Calculated properties

pristine Al(111), surface Al atom (bonded to 6 Al, and to C and Co of the adsorbate; 0.3 Å above the adsorbate-free surface's top heavy atom) beside the adsorbed product of the step Co(C5H5)(CO)* → Co(C5H5)* + CO* (earlier: CoCp(CO)2 dissociates at its bond to CO), coverage 0.91 per nm² by RPBE ΔSCF on r²SCAN+rVV10 geometries (remark: its lab check passed, but had no case like this; the product may have lower forms) -> Al 2p3/2 core-level binding energy relative to E_F (calibrated against one experimental peak) 72.80 eV, ΔE_B(Al 2p3/2) relative to the substrate line 0.15 eV
hydroxylated α-Al2O3(0001) surface with 15.3 bridging OH groups per nm², Al atom (in CH3AlClO3; bonded to O and Cl, and to 3 O of the surface) of the adsorbed product of the step O-AlMeCl* + O3 → O-AlCl(OOOMe)* (earlier: AlMe2Cl monomer binds at O-H and loses Me as CH4), coverage 0.73 per nm² by r²SCAN ΔSCF on r²SCAN+rVV10 geometries (remark: its lab check passed, but had no case like this; its calibration, in a metal, may not carry over; the product may have lower forms) -> Al 2p3/2 core ionization energy (relative to the vacuum level of the surface with no adsorbate, calibrated using one experimental peak) 78.44 eV
AlN(0001), with three F for every four top Al atoms, surface Al atom (bonded to 3 N and F; 1.8 Å below the adsorbate-free surface's top heavy atom) beside intact adsorbed WF6, coverage 1.00 per nm² by r²SCAN ΔSCF on r²SCAN+rVV10 geometries (remark: its lab check passed, but had no case like this; the slab has an unscreened polarization field; the slab's own field lowers the top's lines by roughly 0.55 eV against the substrate's; its calibration, in a metal, may not carry over; a bond of the surface opens) -> Al 2p3/2 core ionization energy (relative to the vacuum level of the surface with no adsorbate, calibrated using one experimental peak) 80.93 eV
hydroxyl-covered monoclinic HfO2(001) with a bridging OH density of 7.6 × 10¹⁴ cm⁻², Al atom (in CH3AlCl; bonded to C and Cl, and to 3 O of the surface) of the adsorbed product of the step O-H* + AlMe2Cl → O-AlMeCl* + CH4, coverage 0.95 per nm² by HSE06 ΔSCF on r²SCAN+rVV10 geometries (remark: its lab check passed, but had no case like this; its calibration, in a metal, may not carry over; the product may have lower forms) -> Al 2p3/2 core ionization energy (relative to the vacuum level of the surface with no adsorbate, calibrated using one experimental peak) 78.57 eV
bare (100)-oriented germanium surface with asymmetric dimers in a primitive (2×2) pattern, Al atom (bonded to 2 C and Cl, and to Ge of the surface) of intact adsorbed AlMe2Cl, coverage 0.78 per nm² by HSE06 ΔSCF on r²SCAN+rVV10 geometries (remark: its lab check passed, but had no case like this; its calibration, in a metal, may not carry over; at best metastable, as a reacted form is lower) -> Al 2p3/2 core ionization energy (relative to the vacuum level of the surface with no adsorbate, calibrated using one experimental peak) 77.60 eV
Si0.5Ge0.5(100)-(2×1), with one Cl on each dimer atom, Al atom (in C4H10Al; bonded to 2 C, and to Cl of the surface) of reacted AlEt3 (split into C4H10AlCl (with Cl from the slab, with no bond to the surface) and C2H5 (on Si)), coverage 0.82 per nm² by r²SCAN ΔSCF on r²SCAN+rVV10 geometries (remark: its lab check passed, but had no case like this; one random arrangement of the alloy; its calibration, in a metal, may not carry over; other products may be lower) -> Al 2p3/2 core ionization energy (relative to the vacuum level of the surface with no adsorbate, calibrated using one experimental peak) 78.50 eV
bare β-Si3N4(0001), Al atom (bonded to 3 N of the surface) of reacted AlMe2(OiPr) (split into Al (on N), 2 × CH3 (on Si) and C3H7O (on Si)), coverage 0.67 per nm² by r²SCAN ΔSCF on r²SCAN+rVV10 geometries (remark: its lab check passed, but had no case like this; the surface is metastable, as it has a lower form; its calibration, in a metal, may not carry over; other products may be lower) -> Al 2p3/2 core ionization energy (relative to the vacuum level of the surface with no adsorbate, calibrated using one experimental peak) 80.40 eV
pristine Mo(110), Al atom (in C2H6Al; bonded to 2 C, and to 3 Mo of the surface) of the adsorbed product of the step AlHMe2 → AlMe2* + H*, coverage 0.89 per nm² by RPBE ΔSCF on r²SCAN+rVV10 geometries (remark: its lab check passed, but had no case like this; its calibration, in a metal, may not carry over; the product may have lower forms) -> Al 2p3/2 core-level binding energy relative to E_F (calibrated against one experimental peak) 72.30 eV